DFT results

According to scalar-relativistic MP2, an isolated neutral Li–Re atom pair (lowest-energy spin-unrestricted solution found) (remark: unlike r2SCAN's) has a net number of unpaired spins (0.9 Å apart) of 2 and a net number of unpaired spins (1 Å apart) of 2.
According to PBEsol, Ti at the Σ9 (114)[1-10] symmetric tilt grain boundary in fcc Cu (one solute atom per 1.08 nm²) (remark: the same calculation in r2SCAN missed its lab check) has a segregation energy from a substitutional site in bulk Cu (negative if bound) (most stable site) of -0.41 eV.
At the r2SCAN with semicore states level, an O atom (bonded to 1 In and 2 Ga at 1.87 to 2.24 Å) in amorphous multicomponent oxide with In, Ga and Zn cations in a mole ratio of 1:4:1 (defect-free, melt-quenched sample 2) (remark: such values missed their lab check; a learned potential made the glass) shows a quadrupole coupling C_Q of ¹⁷O of 4.71 MHz.
According to r2SCAN+rVV10, the reaction Cl* + H* → HCl(g) (recombinative desorption) at the two atoms of one dimer (Si-Cl and Si-H) on otherwise clean Si(001)-2×1 under +1.5% in-plane strain (periodic surface cell, 2.44 nm²) (remark: this method missed its lab check on barriers; a lower path may exist; no saddle was found) has an activation barrier of 2.95 eV and an overall barrier (largest rise from any state to a later one, desorption included) of 2.95 eV.
According to LDA, polar orthorhombic (Pca21) ZrO2 with Y on 3.12% of the cation sites and Ta on 3.12% of the cation sites (stress-free, one quasi-random Zr30YTaO64 cell, lowest unconstrained path found for polarization reversal in 32 formula units) (remark: not checked against measurements) has a switching barrier of 28.4 meV per formula unit.
According to HSE06, a lone Ge adatom on free-standing phosphorene-like (puckered) monolayer GeSe (remark: an unsure charge correction; a charge is only barely stable; such values missed their lab check) has a transition level above valence band (-1/-2) of 1.87 eV, a transition level below conduction band (-1/-2) of 0.04 eV and a transition level relative to the vacuum level (-1/-2) of -3.24 eV.
At the r2SCAN level, an O atom (bonded to 4 In; 2.96 Å from the defect) at interstitial H (charge +1; as a hydroxyl; nearest metals In at 2.6 Å, In at 2.7 Å, In at 2.7 Å, Ga at 2.9 Å and In at 3.0 Å) in amorphous multicomponent oxide with In, Ga and Zn cations in a mole ratio of 10:1:1 (remark: such values missed their lab check; a learned potential made the glass) shows a quadrupole coupling C_Q of ¹⁷O of 1.65 MHz and a field-gradient asymmetry η of 0.84.
According to rev-vdW-DF2, a (211)-oriented TiAl3 surface in I4/mmm (outer planes as cut: Al/Al/Ti/Al at depths of 0.0/0.4/0.8/1.3 Å, axes: 3.8 × 3.8 × 8.6 Å) (remark: not checked against measurements; the surface reconstructs far from this termination) has a work function of 4.5 eV.
At the rev-vdW-DF2 on r2SCAN+rVV10 geometries level, the reaction Si-N + NH3 → Si-NH2 + H-N of one molecule with one Si-N bond in amorphous SiOCN (hydrogen content 11 at.%, cell composition Si40O40N18C10H14) (at a representative 1.77 Å Si–N bond, attacked Si coordinated by 1 O, 2 N and 1 C, leaving N by 3 Si at 107° and 122° to the bond) (remark: barely checked against measurements; the glass is a bond-switching model; other bonds change too; probably about 0.2 eV too low, to judge by coupled cluster on molecules; includes the molecule's move from another atom, where it may react more easily; leaves out any barrier to the bond's final parting) shows an activation barrier (from the molecule's lowest state beside the bond) of 1.92 eV.
At the r2SCAN ΔSCF on r2SCAN+rVV10 geometries level, an O atom (bonded to H and C, and to Ga of the surface; donating an H bond to O) of intact adsorbed EtOH on amorphous InGaZnO4 with a surface OH density of 6.9 nm⁻² (areal coverage of 0.86 per square nanometer) (remark: not checked against measurements; one small patch, and a learned potential made the glass; the surface is metastable, as it has a lower form) shows a core-level O 1s binding-energy shift (relative to O bonded to H and C in gaseous EtOH) of -1.26 eV, an initial-state part of the O 1s shift (relative to O bonded to H and C in gaseous EtOH) of 0.76 eV and a final-state (screening) part of the O 1s shift (relative to O bonded to H and C in gaseous EtOH) of -2.02 eV.
According to HSE06//r2SCAN+rVV10, the reaction HBr(g) → HBr(surface, split or whole) on AlN(10-10) (initially clean) + 4.3 HBr(ads) per nm² (0.93 nm^2 surface supercell) (remark: not checked against measurements) has a mean reaction energy (from zero up to this coverage) of -3.31 eV and a mean reaction energy (from 3.2 per nm² up to this coverage) of -3.30 eV.
According to transition-state theory on ωB97M-V//r2SCAN+rVV10, the reaction NH2* + aniline → NHPh* + NH3 on (101) face of α-cristobalite (SiO2) bearing 4.9 NH2 groups per square nanometer (1.63 nm² supercell, gas pressure 10 Pa) (remark: r2SCAN+rVV10 missed its lab check on sticking probabilities; the slab has a lower form; the surface is metastable, as it has a lower form) has a log10 of the net rate per site in s⁻¹, ignoring competing reactions (150 °C) of -12.5, a log10 of the net rate per site in s⁻¹, ignoring competing reactions (250 °C) of -10.3, a log10 of the net rate per site in s⁻¹, ignoring competing reactions (350 °C) of -8.8 and a log10 of the net rate per site in s⁻¹, ignoring competing reactions (450 °C) of -7.7.